Q: What does r2SCAN+U give for cubic perovskite MnSrO3?
A: The energy above the convex hull is 40 meV atom⁻¹ and the volumetric mass density is 5.78 g/cm3.

Task: estimate the r2SCAN result for ScLa3O6 (Cmc2_1).
Answer: refractive index na (E ∥ a) 2.023, index of refraction for b-polarized light 2.017 and refractive index for light polarized along the c axis 2.038

Task: estimate the r2SCAN+rVV10 result for ZrBa4Se6 (R-3c) (T = 600 K).
Answer: median mean free path (MFP) of heat-conducting phonons 9.7 nm, median speed of heat-carrying phonons 1.9 km s⁻¹ and median lifetime of heat-carrying phonons 4.3 ps

Q: What does r2SCAN+rVV10 and r2SCAN give for Ga2SbAs (I-42d)?
A: The position of the strongest infrared absorption band is 258 cm⁻¹, the IIR of the strongest band is 253 km/mol, the combined IR intensity of all vibrational modes is 587 km/mol and the highest infrared-active longitudinal optical mode frequency is 270 cm⁻¹.

Q: What does r2SCAN give for SrTeO4 (Pbcn) (T = 300 K)?
A: The frequency at which the normalised accumulated lattice thermal conductivity for 100 nm crystallites reaches 50% is 62 cm⁻¹ and the frequency at which the normalised accumulated lattice thermal conductivity for 100 nm crystallites reaches 90% is 273 cm⁻¹.

Task: estimate the r2SCAN+U result for NiCuAgF6 (P-31c).
Answer: mean Ag on-site force constant 87 N/m, mean Cu on-site force constant 335 N/m, mean Ni on-site force constant 227 N/m and mean F on-site force constant 106 N/m

Task: estimate the r2SCAN+rVV10 result for β-MgCl2 (P-3m1) (T = 300 K).
Answer: κ-weighted median phonon group velocity for transport along the most conductive direction 2.6 km s⁻¹ and median lifetime of heat-carrying phonons along the direction of highest thermal conductivity 4.2 ps

Task: estimate the r2SCAN result for Ge3Si13 (P1) (remark: signs depend on the cell's orientation).
Answer: piezoelectric stress coefficient e11 0.00 C/m², piezoelectric stress coefficient e12 0.00 C/m², piezoelectric stress coefficient e13 0.00 C/m², piezoelectric stress coefficient e14 0.00 C/m², piezoelectric stress coefficient e15 0.00 C/m² and piezoelectric stress coefficient e16 0.00 C/m²

Task: estimate the r2SCAN result for CuAl5Se8 (P-42m) (at 300 K).
Answer: κL 6.0 W/mK, isotopically pure lattice thermal conductivity 6.2 W/mK, phonon thermal conductivity for a grain size of 100 nm 3.1 W/mK, lattice component of thermal diffusivity 3.8 mm²/s, isochoric volumetric heat capacity 1.57 MJ/(m³ K) and mode-heat-capacity-weighted average anharmonic linewidth as a percentage of frequency 1.1

Task: estimate the r2SCAN+U result for brownmillerite AlMnSr2O5.
Answer: calculated E_gap 1.5 eV

Q: What does HSE06 with spin–orbit coupling give for n-type carriers in Al2AuCuTe4 (I-4)?
A: The maximum PF/τ at 300 K with a Seebeck coefficient of at least 100 μV/K in magnitude is 1.4 ×10¹⁰ W/(m K² s).

Task: estimate the r2SCAN result for Cr4AlPdS8 (I-4m2) (T = 300 K).
Answer: upper cut-off frequency enclosing 50% of the integrated spectral thermal conductivity κ(ω) 53 cm⁻¹ and upper cut-off frequency enclosing 90% of the integrated spectral thermal conductivity κ(ω) 147 cm⁻¹

Q: What does r2SCAN with spin–orbit coupling give for n-type carriers in Zr2HfCa3N6 (C2/m) (remark: The undoped crystal's own electrons and holes change the coefficient by 10 μV/K or more up to 10¹⁸ per cm³ at 900 K, and the second set's often at heavier doping and lower temperature too. Those values hang on the gap, and on giving electrons and holes the same relaxation time. r2SCAN usually makes a gap too narrow. HSE06 gives these bands a gap of 1.38 eV)?
A: The thermopower S with 1e+18 carriers/cm³ at 600 K is -563 μV/K, the thermopower S with 1e+19 carriers/cm³ at 600 K is -366 μV/K, the thermopower S with 1e+20 carriers/cm³ at 600 K is -180 μV/K and the thermopower S with 1e+21 carriers/cm³ at 600 K is -55 μV/K.

Task: estimate the r2SCAN with spin–orbit coupling result for n-type carriers in C18H12N6O4Zn (C2) (remark: The electrons are so heavy that they may hop rather than move in bands, which the calculation assumes).
Answer: thermopower S with 1e+18 carriers/cm³ at 600 K -746 μV/K, thermopower S with 1e+19 carriers/cm³ at 600 K -548 μV/K, thermopower S with 1e+20 carriers/cm³ at 600 K -349 μV/K and thermopower S with 1e+21 carriers/cm³ at 600 K -147 μV/K

Task: estimate the r2SCAN result for Cu2O4Se-II.
Answer: vibrational Helmholtz energy A_vib at 50 K 65 meV atom⁻¹, vibrational Helmholtz energy A_vib at 100 K 63 meV atom⁻¹, vibrational Helmholtz energy A_vib at 200 K 52 meV atom⁻¹, vibrational Helmholtz energy A_vib at 298 K 34 meV atom⁻¹, vibrational Helmholtz energy A_vib at 600 K -57 meV atom⁻¹ and vibrational Helmholtz energy A_vib at 1000 K -233 meV atom⁻¹

Task: estimate the r2SCAN+rVV10 result for Sr4SbAsO (I4mm) (T = 300 K).
Answer: κL 2.0 W/mK, isotopically pure lattice thermal conductivity 2.0 W/mK, phonon thermal conductivity for a grain size of 100 nm 1.5 W/mK, lattice component of thermal diffusivity 1.5 mm²/s, isochoric volumetric heat capacity 1.36 MJ/(m³ K) and mode-heat-capacity-weighted average anharmonic linewidth as a percentage of frequency 2.9